Computed values

Q: What does HSE06 give for ScZrP2 (P4/mmm) (remark: doubtful: it includes the strain energy of another functional's geometry)?
A: The formation energy per atom is -1.6 eV per atom.